HSE06 on r2SCAN geometries gives an O atom (of a hydroxyl; neighbours Zn at 1.96 Å (which has 5 O), Ga at 2.10 Å (5 O), Zn at 2.40 Å (5 O); H at 0.973 Å; 0.97 Å from the defect) at interstitial H (charge +1; as a hydroxyl; nearest metals Zn at 2.4 Å, Ga at 2.7 Å, Zn at 2.8 Å, Ga at 2.8 Å and Zn at 2.9 Å) in low-density a-InGaZnO₄ model with ρ = 5.53 g·cm⁻³ (remark: such values missed their lab check; a learned potential made the glass) a ¹⁷O quadrupolar coupling constant C_Q of -6.72 MHz and a η (EFG) of 0.79. HSE06 on r2SCAN geometries gives an O atom (bonded to 3 Ga; 2.37 Å from the defect) at an O vacancy with one H 2.3 Å away (charge -1; as H on metal; the missing O was bonded to 2 Ga and 1 Zn; the metals nearest to the vacant site are Zn at 1.2 Å, Ga at 1.7 Å, Ga at 2.5 Å, Ga at 3.0 Å and Ga at 3.1 Å) in amorphous oxide of Ga and Zn in the atomic ratio 2:1 (remark: such values missed their lab check; a learned potential made the glass; metals trap two of the electrons) a ¹⁷O quadrupolar coupling constant C_Q of 6.34 MHz. HSE06 on r2SCAN geometries gives an O atom (bonded to 2 In, 1 Ga and 1 Zn; to 2 In and 1 Zn without the defect; 2.47 Å from the defect) at an O vacancy with one H 2.8 Å away (charge -1; as H on metal; the missing O was bonded to 3 In; the metals nearest to the vacant site are In at 1.6 Å, In at 1.8 Å, In at 2.3 Å, In at 3.2 Å and Ga at 3.6 Å) in amorphous multicomponent oxide with In, Ga and Zn cations in a mole ratio of 3:1:1 (remark: such values missed their lab check; a learned potential made the glass; it may ionize in a larger cell; metals trap two of the electrons, and in HSE06 such forms are almost never as stable as charge +1) a ¹⁷O quadrupolar coupling constant C_Q of -2.85 MHz. DFT-r2SCAN predicts that an O atom (of a hydroxyl; neighbours Ga at 1.92 Å (which has 4 O), Ga at 1.98 Å (4 O); H at 0.977 Å; 0.98 Å from the defect) at interstitial H (charge +1; as a hydroxyl; nearest metals Ga at 2.4 Å, Ga at 2.5 Å, Ga at 2.5 Å, Ga at 2.6 Å and In at 3.2 Å) in amorphous oxide of In and Ga in the atomic ratio 1:1 (remark: such values missed their lab check; a learned potential made the glass) has a ¹⁷O quadrupolar coupling constant C_Q of 6.13 MHz and a η (EFG) of 0.73. HSE06 on r2SCAN geometries gives an O atom (bonded to 2 Ga and 1 Zn; 3.79 Å from the defect) at an O vacancy with one H 4.0 Å away (charge +1; as H on metal; the missing O was bonded to 3 Ga; the metals nearest to the vacant site are Ga at 1.7 Å, Ga at 2.1 Å, Ga at 2.4 Å, Ga at 3.0 Å and Ga at 3.4 Å) in amorphous oxide of Ga and Zn in the atomic ratio 5:1 (remark: such values missed their lab check; a learned potential made the glass; includes a lasting rearrangement of the glass) a ¹⁷O quadrupolar coupling constant C_Q of 5.43 MHz. r2SCAN with semicore states gives an O atom (bonded to 2 In and 1 Zn at 1.90 to 2.13 Å) in amorphous oxide of In and Zn in the atomic ratio 1:5 (defect-free, melt-quenched sample 5) (remark: such values missed their lab check; a learned potential made the glass) a ¹⁷O quadrupolar coupling constant C_Q of 2.77 MHz. LAK on r2SCAN geometries predicts that an O atom (bonded to 4 In at 2.11 to 2.35 Å) in amorphous oxide of In and Zn in the atomic ratio 5:1 (defect-free, melt-quenched sample 3) (remark: such values missed their lab check; a learned potential made the glass) has a ¹⁷O quadrupolar coupling constant C_Q of 2.51 MHz. HSE06 on r2SCAN geometries gives an O atom (bonded to 1 In, 2 Ga and 1 Zn; 3.28 Å from the defect) at an O vacancy (charge +2; the missing O was bonded to 2 In and 1 Ga; nearest metals In at 2.3 Å, In at 2.3 Å, Ga at 3.2 Å, Ga at 3.3 Å and Ga at 3.3 Å) in amorphous multicomponent oxide with In, Ga and Zn cations in a mole ratio of 1:1:2 (remark: such values missed their lab check; a learned potential made the glass; includes a lasting rearrangement of the glass) a ¹⁷O quadrupolar coupling constant C_Q of 4.29 MHz. DFT-r2SCAN gives an O atom (bonded to 1 In and 3 Ga; to 1 In and 2 Ga without the defect; 3.20 Å from the defect) at an O vacancy holding one H (charge +1; as H on metal; the missing O was bonded to 2 Ga; nearest metals Ga at 1.8 Å, Ga at 2.4 Å, Zn at 2.7 Å, Ga at 2.9 Å and Zn at 3.0 Å) in amorphous multicomponent oxide with In, Ga and Zn cations in a mole ratio of 1:4:1 (remark: such values missed their lab check; a learned potential made the glass) a ¹⁷O quadrupolar coupling constant C_Q of -2.62 MHz and a η (EFG) of 0.76. DFT-r2SCAN gives an O atom (bonded to 3 In and 1 Ga; 2.52 Å from the defect) at an O vacancy holding one H (charge -1; as H on metal; the missing O was bonded to 3 In and 1 Ga; nearest metals Ga at 1.7 Å, In at 1.9 Å, In at 2.4 Å, In at 2.5 Å and In at 3.6 Å) in amorphous oxide of In and Ga in the atomic ratio 3:1 (remark: such values missed their lab check; a learned potential made the glass; it may ionize in a larger cell; metals trap two of the electrons, and in HSE06 such forms are almost never as stable as charge +1; the sign means little, as η is near 1) a ¹⁷O quadrupolar coupling constant C_Q of -3.06 MHz and a η (EFG) of 0.99. LAK on r2SCAN geometries gives an O atom (bonded to 4 In; 2.44 Å from the defect) at interstitial H (charge -1; as a hydroxyl; nearest metals In at 2.6 Å, In at 2.7 Å, In at 2.7 Å, In at 2.9 Å and In at 2.9 Å) in In₂O₃ (amorphous) (remark: such values missed their lab check; a learned potential made the glass; metals trap two of the electrons, and in HSE06 such forms are almost never as stable as charge +1; includes a lasting rearrangement of the glass) a ¹⁷O quadrupolar coupling constant C_Q of 4.16 MHz. HSE06 on r2SCAN geometries predicts that an O atom (bonded to 2 In and 1 Ga; to 2 In and 2 Ga without the defect; 2.88 Å from the defect) at an O vacancy (charge +2; the missing O was bonded to 3 In and 1 Ga; nearest metals Ga at 2.3 Å, In at 2.3 Å, In at 2.4 Å, In at 2.7 Å and Ga at 2.9 Å) in amorphous oxide of In and Ga in the atomic ratio 1:2 (remark: such values missed their lab check; a learned potential made the glass) has a ¹⁷O quadrupolar coupling constant C_Q of 3.08 MHz. DFT-r2SCAN predicts that an O atom (bonded to 1 Ga and 3 Zn; 3.78 Å from the defect) at an O vacancy holding one H (charge -1; as H on metal; the missing O was bonded to 1 Ga and 3 Zn; nearest metals Ga at 1.6 Å, Zn at 1.8 Å, Zn at 2.1 Å, Zn at 2.7 Å and Ga at 3.2 Å) in amorphous Ga-Zn oxide (Ga:Zn = 1:5) (remark: such values missed their lab check; a learned potential made the glass; metals trap two of the electrons, and in HSE06 such forms are almost never as stable as charge +1) has a ¹⁷O quadrupolar coupling constant C_Q of 1.25 MHz and a η (EFG) of 0.69. HSE06 on r2SCAN geometries predicts that an O atom (bonded to 1 In, 2 Ga and 1 Zn; to 1 In, 1 Ga and 2 Zn without the defect; 2.77 Å from the defect) at interstitial H (charge -1; as a hydroxyl; nearest metals Zn at 2.3 Å, Zn at 2.4 Å, In at 2.6 Å, Ga at 2.6 Å and Ga at 2.7 Å) in amorphous In-Ga-Zn oxide (In:Ga:Zn = 2:3:1) (remark: such values missed their lab check; a learned potential made the glass; metals trap two of the electrons, and in HSE06 such forms are almost never as stable as charge +1; includes a lasting rearrangement of the glass) has a ¹⁷O quadrupolar coupling constant C_Q of 2.25 MHz. DFT-r2SCAN predicts that an O atom (bonded to 2 In and 1 Ga; 3.87 Å from the defect) at an O vacancy (charge +2; the missing O was bonded to 3 In and 1 Ga; nearest metals In at 2.3 Å, Ga at 2.4 Å, In at 2.5 Å, In at 3.2 Å and Ga at 3.5 Å) in amorphous oxide of In and Ga in the atomic ratio 2:1 (remark: such values missed their lab check; a learned potential made the glass) has a ¹⁷O quadrupolar coupling constant C_Q of 4.94 MHz and a η (EFG) of 0.47. LAK on r2SCAN geometries gives an O atom (bonded to 3 In and 1 Zn; 2.87 Å from the defect) at an O vacancy (charge 0; the missing O was bonded to 3 In and 1 Zn; nearest metals In at 1.7 Å, Zn at 1.9 Å, In at 2.5 Å, In at 2.6 Å and In at 3.2 Å) in amorphous multicomponent oxide with In, Ga and Zn cations in a mole ratio of 2:1:3 (remark: such values missed their lab check; a learned potential made the glass; includes a lasting rearrangement of the glass; the sign means little, as η is near 1) a ¹⁷O quadrupolar coupling constant C_Q of -2.23 MHz. LAK on r2SCAN geometries gives an O atom (bonded to 1 Ga and 3 Zn at 1.88 to 2.19 Å) in amorphous oxide of Ga and Zn in the atomic ratio 1:1 (defect-free, melt-quenched sample 4) (remark: such values missed their lab check; a learned potential made the glass) a ¹⁷O quadrupolar coupling constant C_Q of -3.17 MHz. LAK on r2SCAN geometries predicts that an O atom (neighbours Ga at 1.78 Å (which has 4 O), Ga at 1.81 Å (4 O); 3.04 Å from the defect) at an O vacancy with one H 2.5 Å away (charge -1; as H on metal; the missing O was bonded to 3 Ga; the metals nearest to the vacant site are Ga at 1.1 Å, Ga at 1.6 Å, Ga at 2.5 Å, Ga at 3.1 Å and Ga at 3.4 Å) in amorphous Ga2O3 (remark: such values missed their lab check; a learned potential made the glass; metals trap two of the electrons; the sign means little, as η is near 1) has a ¹⁷O quadrupolar coupling constant C_Q of 4.94 MHz and a η (EFG) of 0.94. LAK on r2SCAN geometries gives an O atom (bonded to 1 In and 2 Ga at 1.79 to 2.04 Å) in amorphous multicomponent oxide with In, Ga and Zn cations in a mole ratio of 3:2:1 (defect-free, melt-quenched sample 7) (remark: such values missed their lab check; a learned potential made the glass) a ¹⁷O quadrupolar coupling constant C_Q of 5.73 MHz. r2SCAN with semicore states gives an O atom (bonded to 3 Ga at 1.80 to 2.10 Å) in amorphous multicomponent oxide with In, Ga and Zn cations in a mole ratio of 1:3:2 (defect-free, melt-quenched sample 6) (remark: such values missed their lab check; a learned potential made the glass) a ¹⁷O quadrupolar coupling constant C_Q of 5.54 MHz. HSE06 on r2SCAN geometries gives an O atom (bonded to 2 In and 2 Zn; 2.66 Å from the defect) at interstitial H (charge -1; as H on metal; nearest metals Zn at 1.7 Å, Zn at 1.9 Å, In at 2.3 Å, Ga at 2.4 Å and Zn at 3.1 Å) in amorphous multicomponent oxide with In, Ga and Zn cations in a mole ratio of 5:1:3 (remark: such values missed their lab check; a learned potential made the glass; usually not the lowest form at this charge) a ¹⁷O quadrupolar coupling constant C_Q of 2.79 MHz. LAK on r2SCAN geometries gives an O atom (bonded to 1 In and 2 Ga at 1.86 to 2.22 Å) in amorphous oxide of In and Ga in the atomic ratio 1:5 (defect-free, melt-quenched sample 6) (remark: such values missed their lab check; a learned potential made the glass) a ¹⁷O quadrupolar coupling constant C_Q of 4.56 MHz. LAK on r2SCAN geometries gives an O atom (bonded to 1 In and 3 Zn at 1.94 to 2.36 Å) in amorphous oxide of In and Zn in the atomic ratio 1:2 (defect-free, melt-quenched sample 5) (remark: such values missed their lab check; a learned potential made the glass) a ¹⁷O quadrupolar coupling constant C_Q of 1.53 MHz. LAK on r2SCAN geometries gives an O atom (bonded to 1 Ga and 3 Zn; 3.35 Å from the defect) at interstitial H (charge -1; as a hydroxyl; nearest metals Zn at 2.4 Å, Zn at 2.4 Å, Zn at 2.4 Å, Zn at 2.7 Å and Ga at 2.9 Å) in amorphous oxide of Ga and Zn in the atomic ratio 1:2 (remark: such values missed their lab check; a learned potential made the glass; it may ionize in a larger cell; metals trap two of the electrons, and in HSE06 such forms are almost never as stable as charge +1; includes a lasting rearrangement of the glass) a ¹⁷O quadrupolar coupling constant C_Q of -2.36 MHz. HSE06 on r2SCAN geometries gives an O atom (bonded to 2 In, 1 Ga and 1 Zn; 2.86 Å from the defect) at an O vacancy holding one H (charge +1; as H on metal; the missing O was bonded to 3 In and 1 Ga; nearest metals Ga at 1.7 Å, In at 2.4 Å, In at 2.4 Å, In at 2.8 Å and Zn at 3.5 Å) in amorphous multicomponent oxide with In, Ga and Zn cations in a mole ratio of 5:1:6 (remark: such values missed their lab check; a learned potential made the glass; the sign means little, as η is near 1) a ¹⁷O quadrupolar coupling constant C_Q of 2.78 MHz.